Simulation summary

Si0.5Ge0.5(100)(2×1) with two F per dimer (one on each atom), etch step (*Si)2SiF2 + F2(g) → (*Si)SiF3 + *SiF (F2 breaking the Si-Si back bond; once the site has reacted with 1 F2), central Si, starting bonds to F/F/Si/Si = 1.59/1.59/2.33/2.34 Å, dissociation of the 2.34 Å bond, 1.22 nm² per cell
functional: r2SCAN+rVV10
remark: one random arrangement of the alloy
zero-point vibrational energy (ZPVE) correction to the pre-reaction adsorption energy: 0.03 eV
change in zero-point energy from the separated reactants to the product: 0.09 eV

clean GaAs(001) with the β2(2×4) reconstruction, reaction Zn(C2H5)2(g) → ZnC2H5* + C2H5* (dissociative adsorption; ZnC2H5 goes to the As atom and C2H5 to the Ga atom) at a threefold atom at the trench's edge and the dimer atom that it bears (bare Ga and bare As), 2.55 nm² supercell
functional: r2SCAN+rVV10
zero-point vibrational energy (ZPVE) correction to the adsorption energy of the reactant before it reacts: -0.02 eV
zero-point vibrational energy (ZPVE) correction to the reaction energy of the product relative to the separated reactants: 0.03 eV

Ge(100)-(2×1), with one Br on each dimer atom, etch step (*Ge)2(*GeBr)GeBr + H(g) → (*Ge)(*GeBr)GeHBr + *Ge• (H• breaking the Ge-Ge back bond), 1.28 nm² cell
functional: r2SCAN+rVV10
zero-point vibrational energy (ZPVE) correction to the pre-reaction adsorption energy: 0.03 eV
change in zero-point energy from the separated reactants to the product: 0.19 eV

Si(100)-(2×1) surface with every surface dimer terminated by one Cl per atom, etch step (*Si)2(*SiCl)SnCl + Cl(g) → (*Si)2SnCl2 + *SiCl• (Cl• breaking the Sn-Si dimer bond, from the Sn side; Sn in place of the reacting Si atom), 1.18 nm² supercell
functional: r2SCAN+rVV10
remark: without the halogen atom's spin-orbit coupling
ΔZPE_ads (before reaction): 0.01 eV